Calculated properties

Experimentally, unstrained Al5 C3 N1 (P63mc) has a density of 3.039 g/cm³ (X-ray density, X-ray diffraction). We ran GGA-PBEsol on Al5 C3 N1 (space group P6$_3$/mmc) (+1% uniaxial deformation along [0001]) and found that its lattice parameter a is 3.326 Å, its c lattice constant is 21.04 Å, its ρ is 3.047 g cm⁻³, its mean nearest-neighbour (NN) spacing is 1.959 Å, its minimum first-shell coordination distance d$_{min}$ of N is 1.920 Å and its maximum distance from N to its first-shell neighbors is 2.024 Å.